Computed values

Calculations on the (11-20) Pb$_{3}$SSe$_{2}$ surface (P-3m1) (8.7 Å thick) with PBE yield an ionization potential of 4.7 eV.
Calculations on a sheet of NiO8ICl (R3) (1 layer) with rVV10 (remark: doubtful) yield an ionization potential of 8.2 eV.
Calculations on the (0001) α-quartz silicon(IV) oxide surface (P3$_{2}$21) (14.7 Å thick) with PBE+D3 yield an ionization potential of 8.4 eV. Experimentally, SiO2 (amorphous) has an ionisation energy of 9.4 eV.
With HSE06@PBE, we obtain for the (11-20) surface of GeSi3 (R3m) (3.9 Å film, hydrogen-capped) an ionization potential of 5.5 eV.
Calculations on the (010) CdZn$_{2}$Se$_{3}$ surface (Imm2) (12.5 Å thick) with PBEsol+D3(BJ) yield an ionization potential of 5.7 eV.
With PBEsol, we obtain for the (110) surface of MgCdTe2 (I-42d) (4.6 Å film) an ionization potential of 5.7 eV.
Calculations on the (110) germanium disulphide-II surface (5.9 Å thick) with PBEsol+D3(BJ) yield an ionization potential of 6.3 eV.
With PBE, we obtain for the (11-20) GaAlO$_{3}$ surface (R-3) (7.4 Å thick) an ionization potential of 7.0 eV.
Calculations on a free-standing 2D crystal of BiAlS$_{3}$ (P3m1) (1-layer-thick film) with r2SCAN+D4 (remark: doubtful) yield an ionization potential of 5.2 eV.
With PBE, we obtain for the (0001) surface of alpha-quartz GeO2 (P3221) (5.8 Å film) an ionization potential of 8.2 eV.
Calculations on a free-standing 2D crystal of alpha-tin(II) oxide (4 ML) with LDA yield an ionization potential of 4.5 eV. When SnO (P4/nmm) is measured, the ionisation energy is 4.65 eV (film, p-type, measured in air, photoelectron spectroscopy in air).
Calculations on the (010) Sc$_{2}$AlIn$_{3}$N$_{6}$ surface (C2/m) (9.5 Å thick) with PBE yield an ionization potential of 3.8 eV.
With HSE03, we obtain for the (11-20) surface of CdHgSSe (R3m) (6.4 Å film) an ionization potential of 6.0 eV.
Calculations on the (100) SiHfO$_{4}$ surface (P4/nbm) (7.5 Å thick) with PBEsol yield an ionization potential of 7.5 eV.
With PBEsol, we obtain for the (110) YAl$_{2}$N$_{3}$ surface (Cmc2$_{1}$) (5.0 Å thick) an ionization potential of 3.5 eV.
Calculations on the (10-10) 2H-carborundum surface (P6$_{3}$mc) (slab thickness 8.0 Å, H-passivated) with PBEsol yield an ionization potential of 5.0 eV.